DFT results

formula & system & functional & remark & isotropic ⁶⁹Ga hyperfine coupling [MHz] & principal ⁶⁹Ga hyperfine value (smallest in size) [MHz] & principal ⁶⁹Ga hyperfine value (middle in size) [MHz] & principal ⁶⁹Ga hyperfine value (largest in size) [MHz] \\
\hline
InGaZnO$_4$ (amorphous, low density, 5.24 g/cm³) & Ga atom (neighbours O at 1.85, 1.86, 1.88 and 1.91 Å; nearest metal Ga at 3.00 Å; 4.52 Å from the defect) at an O vacancy (charge +1; the missing O was bonded to 2 Ga and 1 Zn; nearest metals Ga at 1.6 Å, Ga at 1.8 Å, Zn at 2.0 Å, Zn at 3.1 Å and Ga at 3.7 Å) & r2SCAN & not checked against measurements; a learned potential made the glass; this method's Ga and In couplings were 30 to 70% too small in two measured radicals; the isotropic part lacks core polarization; this form is never the stable one in HSE06 & 53.9 & 49.8 & 50.4 & 61.6 \\
a-Ga$_2$O$_3$ & Ga atom (neighbours O at 1.86, 1.86, 1.89 and 1.90 Å; nearest metal Ga at 2.90 Å; 2.35 Å from the defect) at interstitial H (charge 0; as a hydroxyl; nearest metals Ga at 2.4 Å, Ga at 2.6 Å, Ga at 2.6 Å, Ga at 3.2 Å and Ga at 3.2 Å) & r2SCAN & not checked against measurements; a learned potential made the glass; this method's Ga and In couplings were 30 to 70% too small in two measured radicals; the isotropic part lacks core polarization; this form is never the stable one in HSE06 & 78.0 & 75.9 & 76.7 & 81.5 \\